Simulation summary

According to PBEsol, quasi-harmonic to first order, Si8BAs (P1) has an orientationally averaged linear TEC α at T = 300 K (GGA-PBEsol) of 3.0 ppm/K, a PBEsol mean coefficient of linear thermal expansion (CLTE) between 300 and 1000 K of 4.2 ppm/K, a Grüneisen γ (PBEsol, 300 K) of 0.50 and an α_V B_T (300 K, PBEsol) of 0.87 MPa/K.
At the r2SCAN+rVV10 level, tetragonal Ba2Sb (I4/mmm, no. 139) shows a width of the energy window where the principal components of Re ε differ in sign of 0.27 eV, a CIE 1976 a,b chroma of 2, a perceptual lightness L* of 66, a CIE a* of -2, a b* of 0.00 and a minimum plasma energy over polarizations of 0.54 eV.
According to DFT (r2SCAN), cubic HfSb (P2_13, no. 198) has a total solar absorptance of a smooth, flat surface of 50 %, a Q_LSP (−ε′/ε″) at 633 nm of 0.00, a spectral reflectance at 633 nm of 48 %, a T_vis (daylight, 10 nm thick film) of 25 %, a reflectance contrast between polarisations at 633 nm of 0 points and an intermediate-to-maximum principal plasma frequency ratio of 1.
At the r2SCAN+D4 level, monoclinic antimony oxybromide (P2_1/m, no. 11) shows a calculated energy band gap of 1.88 eV.
At the r2SCAN+D4 level, tetragonal BiPtBr (P4/nmm, no. 129) shows a magnetic moment per atom of 0.00 μB per atom.
At the the Bethe-Salpeter equation (on r2SCAN's bands) level, hexagonal yttrium bromide (P6_3/mmc, no. 194) shows a S_1 exciton binding energy (BSE) of 0.937 eV, an energy offset ΔE of the lowest optically bright exciton from the lowest singlet state of 348 meV, a first bright exciton's total oscillator strength of 0.93 per nm³, an oscillator strength of the first bright exciton along its strongest polarization direction of 2.8 per nm³ and a ΔE_ST of 40.0 meV.
According to DFT (r2SCAN), PtSn4-type IrSn4 has a mean absorption cross section per unit volume of a small sphere in water at wavelengths from 700 to 1350 nm of 4.2 μm² per μm³ and a mean absorption cross section per unit volume of a small sphere in water at wavelengths from 400 to 700 nm of 10.0 μm² per μm³.
At the DFT (r2SCAN) level, rhombohedral KCrTe2 (R-3m, no. 166) shows an effective mass of electrons of 0.41 m_0.
According to r2SCAN+rVV10, orthorhombic tin selenide (Pnma, no. 62) has an effective hole mass m_h* along the direction of largest mass of 0.93 m_0, a splitting between the top two valence bands at the VBM of 0.51 eV, a smallest splitting between the lowest and next conduction bands near the conduction band minimum of 0.64 eV, a minimum splitting between the top two valence bands near the VBM of 0.00 eV, an energy separation between the CBM and the opposite-spin conduction band edge of 0.00 eV and an energy separation between the VBM and the opposite-spin valence band edge of 0.00 eV. Measurements on it find a hole mass of 0.15 m_e (orthorhombic, distorted NaCl).
According to r2SCAN, of the electrons alone, monoclinic Li2ZnSe2 (P2/m, no. 10) has a birefringence magnitude of 0.084 and a refractive index of 2.320.
At the DFT (r2SCAN) level, cubic LiPt6Sb (Fm-3m, no. 225) shows an atomic volume of 15.5 Å³ per atom.
At the r2SCAN, for the best-conducting or the mean polarisation level, tetragonal Cs2Bi2O5 (P4/mmm, no. 123) shows a photon energy for an interband contribution of 1 to the imaginary permittivity (light polarized along the best-conducting direction or polarization-averaged) of 1.20 eV and an energy ħω_pl of the lowest plasma resonance (highest-conductivity or mean polarisation) of 2.00 eV.
At the DFT (LDA) level, monoclinic LiTaNbS4 (P2/m, no. 10) shows an enthalpy of formation of -1.22 eV atom⁻¹.
According to r2SCAN+D4, orthorhombic LiAu(OH)2 (Pccm, no. 49) has a wavenumber of the lowest optical phonon at the Γ point of 43 cm^-1 and a highest optical phonon frequency for q → 0 including the nonanalytic term of 3746 cm^-1.
According to DFT (r2SCAN), orthorhombic YbAlB4 (Pbam, no. 55) has a magnetic moment per atom of 0.00 μB per atom.
According to r2SCAN+rVV10, trigonal KZnC3Sb (P-3m1, no. 164) has an enthalpy of formation of -0.18 eV atom⁻¹.